Calculated properties

| Compound | Space group | Case | Functional | Remark | Result |
|---|---|---|---|---|---|
| intermetallic Rh₂AgZn₃ | P4/mmm | neutral Rh vacancy defect (VRh), 24-atom simulation cell | DFT-PBEsol | - | density of states within about 0.4 eV of the Fermi energy 0.315 states/eV per atom |
| niobium telluride Nb₅Te₄ | I4/m | Rh at the Nb position (RhNb) (12-fold site), sublattice concentration 1/15 | DFT-HSE06 | doubtful: the cells may differ in a second way, such as a distortion that only some of them made, so their differences needn't come from the stated change | density of states within about 0.4 eV of the Fermi energy 0.227 states/eV per atom |
| intermetallic CrIr₂Rh | I4̄m2 | - | DFT-r2SCAN | - | density of states within about 0.4 eV of the Fermi energy 0.912 states/eV per atom; spin polarization around the Fermi energy 16.85 %; largest single-site spin moment (m_max) 2.311 μB |
| intermetallic Ni₃CuAl₄ | Pmmm | Co at the Cu position (CoCu), sublattice concentration 1/4 | DFT-HSE06 | - | density of states within about 0.4 eV of the Fermi energy 0.273 states/eV per atom |
| gadolinium copper oxide GdCu₂O₄ | I4₁/a | Br at the O position (BrO), sublattice concentration 1/16 | DFT-PBEsol | - | density of states within about 0.4 eV of the Fermi energy 0.413 states/eV per atom; spin polarization around the Fermi energy 8.28 %; total magnetic moment per cell 31.9 μB; largest single-site spin moment (m_max) 6.878 μB |
| Zr7C3N4 | Cm | neutral Zr vacancy (site 1 of 7), 42-atom cell | DFT-PBEsol | - | density of states within about 0.4 eV of the Fermi energy 0.256 states/eV per atom |
| GaB₃N₂P₂ | Cm | - | DFT-HSE06 | - | density of states within about 0.4 eV of the Fermi energy 0.096 states/eV per atom |
| Y3Sb2Se | P-3m1 | I substituting for Se, 1 in 4 | DFT (LDA) | - | density of states within about 0.4 eV of the Fermi energy 0.374 states/eV per atom |